First-principles data

Compound	Space group	Case	experimental value	Method	Remark	Result
Ir7Sn	Fm-3m, No. 225	-	-	PET-MAD-S 1.6 (machine-learned potential)	-	volume 14.7 Å³ per atom
TiVO4	I-4m2, No. 119	-	-	LAK	-	density of states within about 0.2 eV of the Fermi level 0.546 states/eV per atom; spin polarisation near the Fermi level 100 %; largest spin moment on one atom 1.055 μB
Sc4SnSe3	Cmmm, No. 65	-1.5% biaxial strain in the (010) plane	-	DFT (r2SCAN)	-	volume 21.2 Å³ per atom
TiHf2TaO8	C222, No. 21	-	-	MACE-MPA-0 (machine-learned potential)	not the ground state	lowest optical phonon at the zone centre (negative if imaginary) 69.51 cm⁻¹
Li7Cu	Fm-3m, No. 225	-	-	RPA@PBEsol	doubtful: it includes the strain energy of another functional's geometry	formation energy 0.04 eV per atom
Ta5Mn4Co	P4/mmm, No. 123	-	-	DFT (r2SCAN)	-	density of states within about 0.2 eV of the Fermi level 0.280 states/eV per atom; spin polarisation near the Fermi level 30.64 %; largest spin moment on one atom 1.589 μB
C4H4Cl2	P-1, No. 2	at 6 GPa	-	r²SCAN+D3(BJ)	-	volume 10.0 Å³ per atom
AuAgCl6	P312, No. 149	-	-	DFT (r2SCAN)	-	volume 23.6 Å³ per atom
ScTa3B4	Pmm2, No. 25	-	-	MACE-MPA-0 (machine-learned potential)	-	shear modulus (Hill average) 159.9 GPa; Young's modulus (Hill average) 394.7 GPa; Poisson's ratio (Hill average) 0.234; longitudinal speed of sound in a polycrystal 6.394 km/s; transverse speed of sound in a polycrystal 3.769 km/s; elastic Debye temperature 548.8 K
Ta8In	I4/mmm, No. 139	-	-	WC	-	density of states within about 0.2 eV of the Fermi level 1.042 states/eV per atom
RbNa2Cu3P2	R-3m, No. 166	-	-	hybrid DFT (HSE06)	-	formation energy -0.41 eV per atom
ZrAuCuIn	F-43m, No. 216	-	-	PET-OMat-S (machine-learned potential)	without LO-TO splitting	highest zone-center phonon frequency 150 cm⁻¹
NbZn2	I4/mmm, No. 139	-	-	PBEsol+DMFT	-	largest lasting moment of a d shell in the paramagnet 0.000 μB; largest instantaneous moment of a d shell 1.742 μB; mass enhancement of the quasiparticles 1.100
HP-clinoenstatite magnesium metasilicate	-	-	MgSiO3 (enstatite (orthorhombic), Pbca): formation enthalpy = -1545.6 kJ/mol (298.15 K)	r²SCAN+rVV10	doubtful: it includes the strain energy of another functional's geometry	formation energy -3.16 eV per atom
C8H6Br4	P-1, No. 2	-	-	HSE06+D3(BJ)	-	theoretical band gap 3.91 eV
Sc3Ru2Ga	P4/mmm	+1% biaxial strain in the (001) plane	-	MACE-MPA-0 (machine-learned potential)	-	energy relative to the unstrained cell 2.391 meV/atom; mean in-plane stress, positive in tension 2.179 GPa